We ran PBEsol on Os solute substituting for W at the 71° mixed dislocation with Burgers vector 1/2⟨111⟩ in wolfram [Im-3m] (Burgers vector 1/2⟨111⟩, line along ⟨111⟩, glide plane (110), one defect per 8.2 Å of line) and found that its Os nearest-neighbour distance at the dislocation core is 2.47 Å, its Löwdin atomic charge of Os at the dislocation core is 0.24 e, its distance of the lowest-energy site from the dislocation core centre is 1.3 Å and its excess Voronoi volume of its most stable site in the clean dislocation core is -3.1 %.